First-principles data

CaNiAsN (P4/nmm), (100)-oriented surface, 5.5-Å-thick slab / rVV10 / vacuum work function: 3.39 eV
MoMnGaC (P-3m1), (11-20)-oriented surface, 5.9-Å-thick slab / GGA-PBEsol / vacuum work function: 4.15 eV
TiCo2Al2 (R3m), (11-20)-oriented surface, 4.1-Å-thick slab / GGA-PBEsol / vacuum work function: 4.01 eV
TiPd4 (I4/m), (001)-oriented surface, 3.8-Å-thick slab / r2SCAN+SOC / vacuum work function: 4.59 eV
GaAl2PAs2 (Immm), (001)-oriented surface, 22.7-Å-thick slab / r²SCAN / vacuum work function: 4.75 eV
Ti2TaGe (P4/mmm), (110) surface, 9.4 Å film / GGA-PBEsol / vacuum work function: 4.53 eV
Ti2Pt3Zn (C2/m), (100)-oriented surface, 12.3-Å-thick slab / r2SCAN+rVV10 / vacuum work function: 4.21 eV
SrNi2Si (Pmmn), (100)-oriented surface, 7.9-Å-thick slab / HSE12s / vacuum work function: 3.23 eV
Sc3Se, (001) film, ~8 Å thick / r²SCAN / vacuum work function: 3.14 eV
SrCa2Mg2Ga2 (R-3m), (11-20)-oriented surface, 9.7-Å-thick slab / BEEF-vdW / vacuum work function: 3.43 eV
Ti2Ru3Ga (P-3m1), (10-10)-oriented surface, 7.4-Å-thick slab / r²SCAN / vacuum work function: 4.08 eV
Pd5BiSe2, In-for-Bi substitution (InBi) in a sheet, 1 out of 4 / optB88-vdW / vacuum work function: 4.86 eV